| Formula | Case | Theory | Remark | Result |
|---|---|---|---|---|
| β-Al1.25In0.25Ga0.5O3/β-AlGaO3 on β-Ga2O3(001) | - | a dielectric-dependent hybrid + spin-orbit coupling | this method failed a lab check: barrier for holes | VBM of the first layer relative to the second layer -0.105 eV |
| NbIr on AlN(0001) | - | r2SCAN with HSE06 band edges | this method failed its lab check | n-type barrier height 2.90 eV; p-type barrier height 2.70 eV |
| H as an interstitial at the interface of TiN(001) on Si(001) | 0.67×10¹⁴ per cm² | r2SCAN meta-GGA | an idealized interface; this method failed its lab check | Schottky barrier height change for electrons relative to the clean interface -0.02 eV |
| hafnium(0001)/bismuth silicon oxide (110) | - | r2SCAN+rVV10 with HSE06 band edges | this method failed a lab check: a barrier's change between two metals on one substrate | p-type barrier height 1.85 eV |
| PdCoO2(0001) on a calcium carbonate (10-14) substrate | - | r2SCAN+rVV10 | this method failed a lab check: work of separation | work of separation 1.41 J m⁻² |
| gold(100) on a calcium zirconate (010) substrate | - | r2SCAN+rVV10 | - | minimum atom–atom distance between film and substrate 2.33 Å; interface dipole barrier 1.06 eV |
| copper gallium telluride (103) grown on copper aluminum ditelluride (103), fit 2 | - | r2SCAN+rVV10 with dielectric-dependent hybrid r2SCAN band edges | not checked against measurements | VBM of the film relative to the substrate 0.34 eV; CBM of the film relative to the substrate -0.76 eV |
| magnesium diboride/6H-SiC(000-1) interface | - | r2SCAN meta-GGA | - | interface energy E_int 0.96 J m⁻² |
| O_As substitutional defect at the interface between Pt(001) and GaAs(001) | 1.56×10¹⁴ per cm² | r2SCAN meta-GGA | a lone dopant may differ; an idealized interface; this method failed its lab check on Si and Ge | barrier height for electrons (ΦB,n) 0.37 eV; Schottky barrier height to p-type material, φBp 0.59 eV |
| V2Se9(110) on a Hg2GeSe4(001) substrate | - | r2SCAN+rVV10 | - | work of separation 0.26 J m⁻²; minimum atom–atom distance between film and substrate 2.80 Å; interface dipole barrier -0.17 eV |
| I4/mmm Y2BiO2(101) on C2/c Ta2O5(100) | - | r2SCAN+rVV10 | this method failed a lab check: work of separation | work of separation 1.66 J m⁻² |
| Ba0.8Ga0.2O0.94N0.1 on a gallium nitride substrate | - | dielectric-dependent PBE0 | a learned potential made the glass | calculated insulator bandgap Eg 2.946 eV |
| hexagonal niobium nitride (10-11)/titanium dioxide (101) (I41/amd) | - | r2SCAN+rVV10 with HSE06 band edges | this method failed a lab check: a barrier's change between two metals on one substrate | n-type barrier height 0.18 eV; p-type barrier height 3.41 eV |
| La5Si3 on Si(001), with segregated In | - | r2SCAN with HSE06 band edges | this method failed its lab check | n-type barrier height 0.41 eV; p-type barrier height 0.71 eV |
| NdPt2(110) on a calcium fluoride (110) substrate | - | r2SCAN+rVV10 | - | minimum atom–atom distance between film and substrate 2.38 Å; interface dipole barrier 1.92 eV |
| yttrium monosulfide/zinc oxide (000-1) interface | - | r2SCAN meta-GGA | - | interface energy E_int -2.76 J m⁻² |
| Mg0.875Cd0.125S/magnesium sulfide on GaAs(110) | - | HSE06 + spin-orbit coupling | - | CBM of the second layer relative to the first layer 0.277 eV; VBM of the first layer relative to the second layer 0.200 eV; calculated Eg(first layer) 4.055 eV; calculated Eg(second layer) 4.532 eV |
| CoSi2(001) contact to Si(001) with a seven-fold interface and germanium substituted for silicon there | 1.69×10¹⁴ per cm² | r2SCAN meta-GGA | an idealized interface; this method failed its lab check | barrier height for electrons (ΦB,n) 0.48 eV; Schottky barrier height to p-type material, φBp 0.29 eV |
| film of tin(100) on strontium hafnate (001) | - | r2SCAN+rVV10 | this method failed a lab check: a work of adhesion's change between two substrates | work of separation 0.86 J m⁻²; work of adhesion Wad (at most 2γ_metal) 0.86 J m⁻²; θc 63 degrees |
| film of iridium(001) on thorium dioxide (110) | - | r2SCAN+rVV10 with HSE06 band edges | - | n-type barrier height 3.41 eV |
| V2B3(010)/Ag2SiS3(001) | - | r2SCAN+rVV10 with HSE06 band edges | this method failed a lab check: a barrier's change between two metals on one substrate | n-type barrier height 1.24 eV; p-type barrier height 1.27 eV |
| barium peroxide (001) grown on La2TiO5(001) | - | r2SCAN+rVV10 with HSE06 band edges | - | VBM of the film relative to the substrate 0.60 eV; CBM of the film relative to the substrate -0.63 eV |
| vertical PtSeS/W0.25Mo0.75Te2 heterostructure of monolayers | - | r2SCAN+rVV10 with HSE06 band edges | - | CBM of the top layer relative to the bottom layer -0.785 eV |
| rhombohedral indium monoselenide (0001) on a Ba2ZnN2(101) substrate | - | r2SCAN+rVV10 | - | work of separation 0.44 J m⁻²; minimum atom–atom distance between film and substrate 3.43 Å; interface dipole barrier 2.74 eV |